Simulation summary

Calculations on MgGa(CN2)2(OH) in Cc with r2SCANh yield a mean atomic volume of 10.4 Å3/atom. With Meep, on r2SCAN with the gap of HSE06, we obtain for monoclinic SrLaTi2O5N in Pc, monoclinic a flat-lens zone efficiency at λ = 532 nm of 68 %. Calculations on trigonal Zr2CI2 in P-3m1, trigonal with r2SCAN, for the best-conducting or the mean polarisation (remark: above a zero of ε1 at 0.70 eV that is too damped to count) yield an energy of the lowest-lying plasmon mode for the most conducting or the mean polarization of 18.64 eV. Calculations on orthorhombic Sn5SeS4 in Ama2, orthorhombic (temperature: 600, bands: hse06, carriers: holes, doping: 19) with strained cells' levels (r2SCAN, without spin-orbit coupling) yield a deformation potential constant for holes of 4.6 eV. Calculations on monoclinic V3BrCl2F6 in C2/m, monoclinic with r2SCAN+U+rVV10 yield a magnetization M of 0.00 Bohr magnetons per atom. Calculations on orthorhombic NaGeB3 in Pnnm, orthorhombic with r²SCAN yield a clamped-ion permittivity ε_∞ computed with the r2SCAN functional of 7.04. With r²SCAN, we obtain for orthorhombic HgZn2Se3 in Imm2, orthorhombic a magnetization M of 0.00 Bohr magnetons per atom. Calculations on chalcopyrite InGaSb2 with r2SCAN+rVV10 yield a shear modulus μ of 28 GPa and a Young's modulus of elasticity of 71 GPa. With PBEsol, with the gap widened to HSE06's, we obtain for chalcopyrite CuBS2 (carriers: holes) an ε_∞ (scissor-corrected to the HSE06 gap) of 7.3 and a total (electronic + ionic) dielectric constant with the gap shifted to that of HSE06 of 8.5. With HSE06, we obtain for orthorhombic InP8N14 in Pmm2, orthorhombic a mean atomic volume of 12.9 Å3/atom. With PBEsol, we obtain for antifluorite diberyllium boride a bulk modulus K of 149 GPa. Experimentally, it has a bulk modulus of 124 GPa (298 K, adiabatic). Calculations on a (001) slab of tetragonal Sr4TiTa3O12 in P4/mmm, tetragonal with r²SCAN yield a surface energy per unit area of 1.21 J/m^2. Calculations on monoclinic ScS2 in C2/m, monoclinic with r²SCAN yield a magnetization M of 0.00 Bohr magnetons per atom. Calculations on hexagonal Mo2Mn3Ge3 in P6_3/mcm, hexagonal with r²SCAN yield a maximum atomic magnetic moment μ_max of 3.65 Bohr magnetons, a saturation magnetisation μ_0M_s of 1.03 T, an absolute value of the spin polarization at E_F of 14 % and a magnetic energy difference ΔE = E_other − E_FM (lowest-energy other order) of 21.2 meV per magnetic atom. Calculations on orthorhombic Hg3ZnS4 in Pmn2_1, orthorhombic with strained cells' stresses (r2SCAN+rVV10) yield a longitudinal elastic constant supplied to AMSET of 89 GPa. Calculations on the (111) surface of CaAuSn in F-43m with r²SCAN yield a surface energy per unit area of 0.79 J/m^2. With r²SCAN, we obtain for MoRe2B6 in R-3m a mean atomic volume of 9.1 Å3/atom. Calculations on a (110) slab of orthorhombic MgBe2O3 in Cmc2_1, orthorhombic with r²SCAN yield a surface energy per unit area of 1.41 J/m^2. With Boltzmann equation in PET-MAD, on a structure that the potential relaxed and DFT didn't, we obtain for BiAu2SbTe2 in Cc (temperature: 300) a proportion of lattice thermal conductivity due to interband phonon tunnelling at 300 K (Boltzmann transport, machine-learned interatomic potential) of 7.19 %, a four-phonon scattering fraction for heat-carrying phonons at 300 K (BTE, MLIP) of 14.0 %, a phonon mean free path at which the normalized cumulative κ_L reaches 0.5 (BTE with an MLFF, T = 300 K) of 20.6 nm, a κ_lat (a axis, 300 K, MLIP-BTE) of 1.13 W/m-K, a lattice thermal conductivity along the b axis at 300 K from the Boltzmann transport equation with a machine-learning potential of 0.62 W/m-K and a κ_L along c at 300 K (MLIP-BTE) of 1.09 W/m-K. Calculations on rhombohedral Tl2Ga3Al3Te10 in R32, rhombohedral with r²SCAN yield a ρ_calc of 5.40 g cm⁻³, a ΔE vs. competing phases of 4 meV per atom and an atomization energy per atom of 3.06 eV/atom. With r2SCAN+rVV10, we obtain for the (10-11) surface of KSbTe2 in R-3m a surface energy per unit area of 0.31 J/m^2. With r²SCAN, we obtain for monoclinic Hf3TaWReB4 in Pm, monoclinic a magnetization M of 0.00 Bohr magnetons per atom. Calculations on TiV5N3 in Cm with r²SCAN yield a root mean square Fermi velocity of 3.16 10⁵ m/s, a plasma frequency along the a axis of 3.15 eV, an ω_p,b of 3.12 eV and a plasma energy along the c direction of 3.79 eV. With r²SCAN, we obtain for a (01-12) slab of trigonal Ba2Mg4Bi3Sb in P3m1, trigonal a surface energy per unit area of 0.37 J/m^2.